Calculated properties

| Compound | Symmetry | Case | Functional | Remark | Result |
|---|---|---|---|---|---|
| triclinic ordered AuSn0.25Ge0.75As | P1, triclinic | - | r²SCAN | - | ρ_calc 8.713 g/cm3; mean nearest-neighbour (NN) spacing 2.487 angstrom; cell parameter a 6.329 angstrom; b 6.479 angstrom; unit-cell parameter c 7.606 angstrom; average distance from Sn to its 4 nearest neighbors 2.632 angstrom |
| monoclinic HfNb2TaC4 | P2/m, monoclinic | - | PBEsol | - | K0 308 GPa |
| orthorhombic Sr2IrPtCN | F222, orthorhombic | - | HSE06 | - | heat of formation -0.46 eV per atom |
| rhombohedral SnZnS2 | R-3m, rhombohedral | - | N12 | without LO-TO splitting | highest optical phonon frequency at Γ 251 cm-1 |
| monoclinic YSc2GaN4 | Pm, monoclinic | - | HSE06 | - | theoretical lowest direct bandgap 2.833 eV |
| tetragonal ZrGaGe2 | I4/mmm, tetragonal | - | TM | - | heat of formation -0.44 eV per atom |
| triclinic InPS3Se | P1, triclinic | +1.5% uniaxial strain along [001] | GW (G0W0 from HSE06) | - | theoretical lowest direct bandgap 3.953 eV |
| HfTi3CN | Amm2 | - | PBEsol | - | heat of formation -1.06 eV per atom |